At the rev-vdW-DF2 level, solid Al(iPr-amd)2Cl (molecular crystal, SG C2/c, 2 f.u./primitive cell, hypothetical packing modeled on the Ga analog) shows a ρ of 1.198 g cm⁻³ and a length of the unique-axis lattice vector of 12.674 Å.
According to r2SCAN+rVV10, amorphous Si3N4 (remark: a learned potential made the glass) has a mass density of 3.08 g cm⁻³.
At the r2SCAN+rVV10 level, Ca-doped monoclinic HfO2 (P21/c) with Ca on 6.25% of cation sites and charge-compensating vacancies on 3.12% of O sites (epitaxial constraint: polar phase (001), biaxial strain 0%, orientation of lowest energy for this phase, 1 SQS, Hf30Ca2O62) shows a mass density of 9.699 g cm⁻³ and an effective polar-mode frequency of 343 cm⁻¹.
At the r2SCAN+rVV10 level, monoclinic (P21/c) HfO2 with Mg on 3.12% of the cation sites and compensating vacancies on 1.56% of the O sites (clamped to the polar phase's (111) plane at +3% biaxial strain, in its own lowest orientation, one quasi-random Hf31MgO63 cell) shows a mass density of 10.139 g cm⁻³ and an effective polar-mode frequency of 334 cm⁻¹.